First-principles data

With CHGNet 0.3.0 (machine-learned potential), we obtain for Pt2Te in P63/mmc (uniaxial [1-100] strain of +3%) a cell volume per atom of 20.0 Å³ per atom.

Calculations on YTlGeBr6 in P312 with hybrid DFT (HSE06) yield an electron band mass of 1.76 m0.

With revM11, we obtain for Na2SrSnBr6 in R3 a calculated direct band gap of 8.649 eV.

Calculations on PtS2Se2Ti in P-3m1 (at the lattice parameters of HfPtS2Se2) with HSE06+D3(BJ) yield a calculated direct band gap of 0.230 eV.

Calculations on Mg3O4Zn in Pmmm (under biaxial strain of -2.4% in the (001) plane) with hybrid DFT (HSE06) yield a calculated direct band gap of 5.652 eV.

Calculations on CsRbK2CdAs2 in R3m with hybrid DFT (HSE06) yield a calculated energy gap of 1.09 eV.

Calculations on orthorhombic CsPbBr3 in Pnma (+1.6% uniaxial strain along [010]) with DFT (r2SCAN) (remark: without LO-TO splitting) yield a top zone-centre optical mode of 148 cm-1.

With PET-OMat-S (machine-learned potential), we obtain for CaIr2Si2Sr in P4mm a B0 of 52 GPa.